DFT results

| Compound | Space group | Case | Theory | Result |
|---|---|---|---|---|
| (0001) rhombohedral Ni2CoFe2 surface | No. 166 | 10.1 Å thick film | PBEsol+DMFT | largest persistent d-electron local moment in the paramagnet 2.015 μ_B; largest instantaneous d-electron local moment 2.475 μ_B |
| tetragonal Cu2GdO4 | No. 88 | neutral hydrogen interstitial defect, supercell size: 28 atoms | PBEsol+DMFT | largest persistent d-electron local moment in the paramagnet 0.693 μ_B; largest instantaneous d-electron local moment 0.918 μ_B |
| monoclinic GaNi8Pt2 | No. 12 | - | PBEsol+DMFT | largest persistent d-electron local moment in the paramagnet 0.277 μ_B; largest instantaneous d-electron local moment 1.041 μ_B; quasi-particle mass in units of the bare band mass 1.886 |
| Ir3FeRu | - | (001)-oriented film, around 10 Å in thickness, indices relative to the ordered structure's axes, outermost Ir exchanged for Co | PBEsol+DMFT | largest persistent d-electron local moment in the paramagnet 1.115 μ_B; largest instantaneous d-electron local moment 2.150 μ_B; quasi-particle mass in units of the bare band mass 1.864 |
| hexagonal AlFe3Hf2 | No. 194 | scandium substituting for hafnium, sublattice concentration 1/12 | PBEsol+DMFT | largest persistent d-electron local moment in the paramagnet 0.913 μ_B; largest instantaneous d-electron local moment 1.955 μ_B |
| (10-10) hexagonal CoKCl3 surface | No. 194 | 5.9 Å thick film | PBEsol+DMFT | largest persistent d-electron local moment in the paramagnet 2.888 μ_B; largest instantaneous d-electron local moment 2.909 μ_B |
| half-Heusler SnIrMn | - | - | PBEsol+DMFT | largest persistent d-electron local moment in the paramagnet 3.779 μ_B; largest instantaneous d-electron local moment 3.909 μ_B |
| orthorhombic VTiO4 | No. 30 | - | PBEsol+DMFT | largest persistent d-electron local moment in the paramagnet 0.931 μ_B; largest instantaneous d-electron local moment 1.537 μ_B |
| trigonal NiCo6Ge4 | No. 156 | - | PBEsol+DMFT | largest persistent d-electron local moment in the paramagnet 0.549 μ_B; largest instantaneous d-electron local moment 1.508 μ_B |
| (110) tetragonal FeTaZr2 surface | No. 99 | 6.6 Å thick film | PBEsol+DMFT | largest persistent d-electron local moment in the paramagnet 0.511 μ_B; largest instantaneous d-electron local moment 1.872 μ_B; quasi-particle mass in units of the bare band mass 1.195 |
| tetragonal CoFe2Ge | No. 123 | - | PBEsol+DMFT | largest persistent d-electron local moment in the paramagnet 1.698 μ_B; largest instantaneous d-electron local moment 2.259 μ_B |
| trigonal Al3PdZr3Ge2 | No. 157 | silicon substituting for germanium, sublattice concentration 1/6 | PBEsol+DMFT | largest persistent d-electron local moment in the paramagnet 0.000 μ_B; largest instantaneous d-electron local moment 0.734 μ_B |